Calculated properties

- Bi4As in I4/mmm: DFT-PBE mean density of states in a window of roughly ±0.2 eV centred on EF 0.660 states/eV per atom
- B27-titanium monoboride, -0.5% biaxial strain in the (001) plane: PBE+rVV10L mean density of states in a window of roughly ±0.2 eV centred on EF 0.488 states/eV per atom
- B4 N3 Sb1 in Pmm2: DFT (LDA) mean density of states in a window of roughly ±0.2 eV centred on EF 0.279 states/eV per atom
- In1 Nb1 Se2 Te2 in P-6m2: SCAN mean density of states in a window of roughly ±0.2 eV centred on EF 1.145 states/eV per atom